Calculated properties

When a Zn atom (bonded to 4 O; 3.05 Å from the defect) at an O vacancy (charge +2; the missing O was bonded to 3 In and 1 Zn; nearest metals In at 2.2 Å, In at 2.4 Å, Zn at 2.5 Å, In at 2.5 Å and Zn at 3.1 Å) in InGaZnO₄ with an amorphous structure is calculated with HSE06 on r2SCAN geometries (remark: such values missed their lab check; a learned potential made the glass), the nuclear quadrupole coupling constant C_Q of ⁶⁷Zn is -16.5 MHz.